## SbP5 in P21/m
SevenNet-l3i5 (machine-learned potential) results
cell volume per atom: 22.2 A^3/atom